Simulation summary

| formula | symmetry | case | theory | remark | result |
|---|---|---|---|---|---|
| Hf2Cr | C2/m | - | DFT-HSE06 | - | heat of formation 0.46 eV/atom |
| RuCuAl2 | P4/mmm | - | DFT-PBEsol | - | ΘD (elastic) 509.3 K |
| trigonal palladium gold telluride Pd2AuTe6 | P-31m, trigonal | P-31m ordered phase, 67% dissimilar pairs | DFT-r2SCAN | - | cell length a 7.131 angstrom; c lattice constant 5.186 angstrom; density ρ 8.546 g/cm³; mean nearest-neighbour distance 2.741 angstrom |
| monoclinic lead zirconium tin oxide Pb2ZrSnO6 | Pm, monoclinic | - | HSE06@PBE | - | theoretical band gap 3.66 eV |
| Mn4GaC2As | P-6m2 | - | MACE-MPA-0 (machine-learned potential) | - | B0 76 GPa |
| monoclinic iridium bismuth oxide Ir2Bi5O12 | C2/m, monoclinic | under +1.5% shear between [001] and [010] | DFT-r2SCAN | - | mean density of states in a window of roughly ±0.4 eV centred on EF 0.296 states/eV per atom; E_strained − E_unstrained 0.441 meV per atom; σ_shear 0.653 GPa |
| ZrTiCu | P4/nmm | - | WC | - | mean density of states in a window of roughly ±0.2 eV centred on EF 0.691 states/eV per atom |
| Ru3Ge | Fm-3m | on the lattice of Fe3Ge | WC | - | mean density of states in a window of roughly ±0.2 eV centred on EF 1.383 states/eV per atom; mean Fermi velocity ⟨vF⟩ 2.363 10⁵ m/s; maximum spin magnetic moment on a single atom 0.000 Bohr magnetons |
| tetragonal calcium scandium oxide Ca2Sc2O5 | P4/mmm, tetragonal | - | DFT-PBEsol | - | cell volume per atom 13.3 Å^3/atom |
| tetragonal copper zinc lead sulfide Cu2ZnPbS4 | I-42m, tetragonal | - | DFT-r2SCAN | - | heat of formation -0.48 eV/atom |
| cubic hafnium gallium sulfide Hf4GaS8 | F-43m, cubic | in the unit cell of Ti4GaS8 | PET-OMat-S (machine-learned potential) | - | longitudinal sound velocity vl (polycrystalline) 4.539 km/s; polycrystalline transverse sound velocity 2.092 km/s; ΘD (elastic) 261.4 K |
| rhombohedral PAt3 | R-3, rhombohedral | in the unit cell of AsAt3 | DD-r2SCANH | - | theoretical band gap 2.02 eV |
| C6H4S4 | P21/c | - | rVV10 | - | harmonic mean of the directional hole effective masses 2.044 m₀ |
| MoRh3Al2 | P4/mmm | -0.75% uniaxial strain along [001] | DFT (LDA) | doubtful: the average over energy may be far from the value at the Fermi level itself, and can even change the other way | mean density of states in a window of roughly ±0.2 eV centred on EF 0.380 states/eV per atom |
| tetragonal lithium lutetium oxide LiLuO2 | I4_1/amd, tetragonal | (110) plane strained biaxially by +0.75% | DFT-PBEsol | - | theoretical band gap 3.85 eV |
| tetragonal intermetallic Ti3Cu4 | I4/mmm, tetragonal | - | AM05 | - | magnetization M 0.04 μB/atom |